| compound | symmetry | case | lab value | theory | remark | result |
|---|---|---|---|---|---|---|
| rhombohedral K2MgMo3O8 | #160 | (10-11)-oriented surface | - | DFT-r2SCAN | - | surface energy 1.26 J/m2 |
| Hf2TaC2N | P63/mmc | - | - | DFT-r2SCAN | - | bulk modulus 284 GPa |
| Cu4NiGa3Te8 | P-4 | (111) surface | - | DFT-r2SCAN | - | adsorption energy of H by r2SCAN -0.01 eV; adsorption energy of CO by r2SCAN -0.78 eV; adsorption energy of H less that of CO by r2SCAN 0.77 eV |
| Mg4TeSe3 | I-42m | Zn on Mg's site | - | the study of a defect (r2SCAN+rVV10, along one configuration coordinate) | - | width of the defect's emission band at half its height, at 300 K 0.40 eV; defect's Huang-Rhys factor 19.6 |
| tetragonal TaGe | #129 | - | - | DFT-r2SCAN | - | bulk modulus 171 GPa |
| Li3NbO4 | I-43m | - | - | DFT-HSE06 | - | computed least direct gap 5.52 eV; computed band gap with spin-orbit coupling 5.51 eV |
| D8m pentavanadium trisilicide | - | - | - | DFT-r2SCAN | - | net moment 0.00 μB/atom |
| monoclinic NiIrAs2Se2 | #4 | (001)-oriented surface, slab: large | - | DFT-r2SCAN | - | adsorption energy of H by r2SCAN -0.32 eV; adsorption energy of S by r2SCAN 0.06 eV; adsorption energy of H less that of S by r2SCAN -0.38 eV |
| triclinic MnPd15PS15 | #1 | - | - | DFT-r2SCAN | - | density 6.44 g/cm³; energy above competing phases 35 meV/atom; cohesive energy 3.99 eV/atom |
| tetragonal ScFePd2 | #139 | - | - | DFT-r2SCAN | the magnetic order is undecided | net moment 0.83 μB/atom |
| cubic Rb3TaTe4 | #217 | - | - | r2SCAN+rVV10 | - | density 4.73 g/cm³; energy above competing phases 42 meV/atom; cohesive energy 3.54 eV/atom |
| monoclinic TiNbTe4 | #12 | - | - | r2SCAN+D4 | - | volume 27.6 Å³/atom |
| Mn15RuN16 | Im-3m | - | - | DFT-r2SCAN | - | largest atomic moment 3.31 μB; magnetisation 0.12 T; size of the spin polarisation at Fermi level 0.00 %; lead of parallel spins over the best other order -106 meV per magnetic atom |
| orthorhombic SbO(AsO4) | #19 | - | - | r2SCAN+rVV10 | - | electrons' distance to the next band at their edge 2.03 eV; holes' least distance to the next band, among the states near their edge 0.00 eV; hole mass in the lightest direction 2.73 mₑ; distance from the holes' edge to the other spin's 0.00 eV; holes' distance to the next band at their edge 0.00 eV |
| Co2MnGe | Cmcm | (010) surface | - | BEEF-vdW, on RPBE's structures | - | adsorption energy of H by BEEF-vdW -0.66 eV; adsorption energy of N by BEEF-vdW -0.97 eV; adsorption energy of H less that of N by BEEF-vdW 0.31 eV |
| tetragonal BeGa2GeAs4 | #121 | (211)-oriented surface | - | DFT-r2SCAN | - | surface energy 0.86 J/m2 |
| TaIrAs | Pnma | - | - | DFT-r2SCAN | - | energy of formation -0.31 eV/atom |
| monoclinic ordered Cs2Li2CuGaSe2.5S1.5 | #5 | - | - | HSEsol | - | computed least direct gap 2.77 eV; density 4.52 g/cm³; energy above competing phases 13 meV/atom |
| triclinic ferric molybdate | #2 | - | Fe2Mo3O12 (P21/c): ordered moment 4.34 μB (for Fe, neutron diffraction) | r2SCAN+U+rVV10 | - | largest atomic moment 3.99 μB; magnetisation 0.00 T; lead of parallel spins over the best other order -8 meV per magnetic atom |
| tetragonal TaW2Au | #129 | (001)-oriented surface | - | DFT-r2SCAN | - | surface energy 1.59 J/m2 |
| CsRh4Zn2As2 | P4/mmm | - | - | r2SCAN+rVV10 | - | shear modulus 46 GPa; Young's modulus 113 GPa |
| Ba4CaTeO8 | Cmmm | (100) surface | - | band alignment in G0W0 (on r2SCAN's bands) | the crystal distorts in a learned potential | ionisation energy by G0W0 at the most stable face 5.01 eV; electron affinity by G0W0 0.12 eV |
| Ca7Sc2O10 | C2/m | - | - | DFT-r2SCAN | - | volume 13.8 Å³/atom |
| ZnReSiO2N2 | Cm | (001) surface | - | DFT-PBEsol | may be polar | surface energy 1.51 J/m2 |
| cubic ScHf3P4 | #221 | compare: mixture | - | RPBE | - | volume in RPBE 18.45 Å³ per atom; formation energy in RPBE -1.280 eV per atom |
| orthorhombic AlSi7C7N | #31 | - | - | r2SCAN+rVV10 | - | bulk modulus 227 GPa |
| Ba2Sr6LaAsS8 | P42/mnm | - | - | r2SCAN+rVV10 | - | volume 28.8 Å³/atom |
| rhombohedral Ca4MgO5 | #166 | - | - | DFT-HSE06 | - | computed least direct gap 5.98 eV |
| monoclinic Ti5N2 | #15 | (11-1)-oriented surface | - | DFT-r2SCAN | - | surface energy 2.40 J/m2 |
| orthorhombic Na2CaTaAs3 | #62 | - | - | DFT-r2SCAN | - | volume 25.0 Å³/atom |
| cubic BaLaAlSnO6 | #216 | - | - | DFT-HSE06 | - | computed least direct gap 5.14 eV; computed band gap with spin-orbit coupling 5.14 eV; density 6.96 g/cm³; energy above competing phases 96 meV/atom |
| triclinic Sr16CuCo7Mo8O48 | #2 | - | - | r2SCAN+U | - | volume 12.4 Å³/atom |